clean CoSi2(111) surface with Si–Co–Si trilayer termination, surface Co atom (bonded to H and 7 Si, and to B of the adsorbate; 0.4 Å below the adsorbate-free surface's top heavy atom) beside intact adsorbed BH3, coverage 0.91 per nm² | r2SCAN+rVV10 | bond length Co-H: 1.58 Å | shortest bond length Co-Si: 2.28 Å | longest bond length Co-Si: 2.45 Å | bond length Co-B (to the adsorbate): 2.29 Å